DFT results

formula; symmetry; system; theory; remark; result; experiment
Ag2CdSiSe4; I-42m; Cu substituting for Cd, 1 in 4; PBEsol; -; "calculated largest energy gap near the Fermi level 0.304 eV; calculated E_gap (HOMO-LUMO) 0.000 eV"; -
VLiSi2O6 clinopyroxene(110) surface; C2/c; slab thickness = 12.5 Å; r2SCAN+D3(BJ); -; largest local magnetic moment (spin contribution) 1.604 Bohr magnetons; -
MgTi4N5; Immm; (010) surface, 8.4 Å film; r2SCAN; -; "average nearest-neighbour interatomic distance 2.038 Å; height difference between the highest and lowest nuclei in the film 6.548 Å; smallest interatomic separation 1.942 Å"; -
HfNi2Te3; C2/m; (110) surface, 11.2 Å film; HSE06; doubtful: it includes the strain energy of another functional's geometry; surface formation energy 0.36 J m⁻²; -
NbTiHf2N4(100) surface; I-4m2; slab thickness = 11.0 Å; r2SCAN; -; "average nearest-neighbour interatomic distance 2.160 Å; height difference between the highest and lowest nuclei in the film 9.228 Å; smallest interatomic separation 2.078 Å"; -
InPt4Ni3; Pmmm; -; OFR2; -; "DOS near EF (about ±0.4 eV) 1.066 states/eV per atom; spin polarization around the Fermi energy -44.20 %; largest local magnetic moment (spin contribution) 0.799 Bohr magnetons"; -
Sc6Mg2O(111) surface; Fm-3m; slab thickness = 5.2 Å; PBEsol; -; DOS near EF (about ±0.2 eV) 1.718 states/eV per atom; -
Al3Cu2PdZr3; P31m; -; r2SCAN; -; DOS near EF (about ±0.4 eV) 0.504 states/eV per atom; -
Ge2TeSe6; C2/m; -; r2SCAN+rVV10; -; V/N 24.6 Å³ per atom; -
IrBaP; P2_13; -; r2SCAN; -; DOS near EF (about ±0.4 eV) 0.295 states/eV per atom; -
Bi2SbGaTe6; Pm; -; MS-B86bl; doubtful: it includes the strain energy of another functional's geometry; ΔEf -0.15 eV per atom; -
Cu2NiSi; I-4m2; -; HSE06; -; DOS near EF (about ±0.4 eV) 0.297 states/eV per atom; -
Zn7MgS5Te3; Cm; Bi substituting for S (site 4 of 5), 1/10 substitution; M06-SX; -; "calculated largest energy gap near the Fermi level 0.769 eV; calculated E_gap (HOMO-LUMO) 0.737 eV; net magnetic moment of the simulation cell (spin only) 1 Bohr magnetons; largest local magnetic moment (spin contribution) 0.304 Bohr magnetons"; -
InPt2Sc(110) surface; P4/mmm; slab thickness = 7.3 Å; PBEsol; -; surface formation energy 1.03 J m⁻²; -
NiPt3Fe2(110) surface; P4/mmm; slab thickness = 7.6 Å; HISS; -; "DOS near EF (about ±0.2 eV) 0.288 states/eV per atom; spin polarization around the Fermi energy -17.32 %; largest local magnetic moment (spin contribution) 3.584 Bohr magnetons"; -
NiZrP2; P4/nmm; -; r2SCAN; -; ΔEf -1.03 eV per atom; -
Al2B2P3Sb; R3m; -; HLE17; -; calculated lowest direct band-gap energy E_dir 1.017 eV; -
InZnPt2Sr; I-4m2; Cu substituting for Zn, 1/5 substitution; HSE06; -; DOS near EF (about ±0.4 eV) 0.349 states/eV per atom; -
Hf5ZrMnZn5; Imm2; -; r2SCAN+rVV10; doubtful: it includes the strain energy of another functional's geometry; ΔEf -0.23 eV per atom; -
Au2Sc3Mg; Pmc2_1; neutral Au vacancy (next to 4 Mg and 5 Sc), 24-atom supercell; r2SCAN; -; "average outward displacement of the defect's nearest neighbors 0.011 Å; maximum displacement of a host atom from its unrelaxed position 0.270 Å"; -
AgZr2Hf(110) surface; P4/mmm; slab thickness = 4.4 Å; PBEsol; -; DOS near EF (about ±0.2 eV) 1.219 states/eV per atom; -
AuSiAs; P1; neutral Si vacancy, 36-atom cell, from the pure elements; r2SCAN+D3(BJ)-ATM; -; E_form 2.96 eV; -
VZrHfS6; R3; neutral vanadium vacancy, 36-atom supercell; r2SCAN; -; "DOS near EF (about ±0.4 eV) 0.304 states/eV per atom; spin polarization around the Fermi energy -11.50 %; net magnetic moment of the simulation cell (spin only) 0.679 Bohr magnetons; largest local magnetic moment (spin contribution) 0.206 Bohr magnetons"; -
B1 HfN; -; -; HSE06; -; DOS near EF (about ±0.4 eV) 0.249 states/eV per atom; -
Rh8Ni; I4/mmm; (001) surface, 5.6 Å film; r2SCAN+SOC; doubtful: it includes the strain energy of another functional's geometry; surface formation energy 2.53 J m⁻²; -
Pb3O4; Pbam; Cu substituting for Pb (site 2 of 2), 1/12 substitution; optB88-vdW+U; -; "calculated largest energy gap near the Fermi level 1.348 eV; calculated E_gap (HOMO-LUMO) 1.348 eV"; undoped Pb3O4 (red lead, P42/mbc): band gap = 2.14 eV
B3 BeTe; -; S substituting for Te, 6.25% S-doped; HSE06; -; "calculated largest energy gap near the Fermi level 2.616 eV; calculated E_gap (HOMO-LUMO) 2.616 eV"; undoped BeTe (F-43m): band gap = 2.8 eV (indirect)
CoRh3La8; R-3m; -; r2SCAN; -; "a-axis lattice constant 8.442 Å; unit-cell parameter c 18.40 Å"; -
W4Nb3Ta; Pmmm; Mo substituting for W (next to 8 Nb), 12.5% Mo-doped; vdW-DF-cx; -; DOS near EF (about ±0.4 eV) 0.689 states/eV per atom; -
BaAg2Zn2; I4/mmm; (100) surface, 9.4 Å film; PBEsol; -; E_vac − EF 3.32 eV; -
FeVTa; P4/nbm; -; MACE-MPA-0 (machine-learned potential); -; V/N 14.1 Å³ per atom; -
Rb4IrO4; I4/m; -; MACE-MPA-0 (machine-learned potential); not the ground state; minimum optical phonon frequency ω_min at the Γ point (imaginary modes negative) 68.25 cm⁻¹; -